{"formula": "Y2AsN", "sg": "P4/mmm", "case": "at 5 GPa", "xc": "vdW-DF3-opt2", "mean atomic volume [Å^3/atom]": 19}